DFT results

| crystal | symmetry | method | result | observed |
|---|---|---|---|---|
| orthorhombic Au2FeLa5 | Pbam, #55 | DFT-r2SCAN | N(E_F) with SOC 0.87 per eV per atom | - |
| monoclinic PuCdLi2Cl8 | P2/m, #10 | r²SCAN+rVV10 | nearest-neighbour bond length d(Li–Cl) 2.43 Å; nearest-neighbour bond length d(Cd–Cl) 2.51 Å; nearest-neighbour bond length d(Pu–Cl) 2.57 Å | - |
| triclinic Ni4CuLa5Sr5O20 | P1, #1 | r²SCAN+U | Cu-site V_zz 4.98 ×10²¹ V/m²; (V_xx − V_yy)/V_zz at the Cu site 0.06; absolute value of eQV_zz/h at the copper nucleus 26.5 MHz; highest pure quadrupole resonance frequency of copper 13.3 MHz | - |
| monoclinic UNaGeO5 | C2/c, #15 | r²SCAN+U shifted to the HSE06 gap | absorption threshold for vertical transitions at α = 1 μm⁻¹ 5.23 eV; calculated E_onset − E_g 1.31 eV; absorption threshold for vertical transitions at α = 10 μm⁻¹ 5.48 eV; optical absorption coefficient for vertical transitions at a wavelength of 589 nm 0.00 per μm; ideal solar conversion efficiency of a 0.5 micron thick PV cell without phonon-assisted absorption 0.0 % | - |
| trigonal CdTlTeCl | P3m1, #156 | r²SCAN+rVV10 | average Bader volume per Tl atom 32.5 Å³; average Bader volume per Cd atom 23.6 Å³; average Bader volume per Te atom 43.8 Å³; average Bader volume per Cl atom 35.0 Å³ | - |
| orthorhombic Ru3La2 | Cmce, #64 | DFT-r2SCAN | incompressibility 101 GPa | - |
| triclinic C16H12K2N4O22U | P-1, #2 | r²SCAN+U | formation energy from the elements -1.1 eV/atom | - |
| CdI2-type vanadium(II) chloride | P-3m1, #164 | r²SCAN+U+rVV10 | shear modulus 14.5 GPa; tensile modulus 36.5 GPa; Poisson's coefficient ν 0.26; D_calc 3.13 g/cm3; bulk modulus B 22.2 GPa; elastic anisotropy index Aᵁ 2.9 | density = 3.09 g/cm³ (hexagonal), bulk modulus = 22.5 GPa |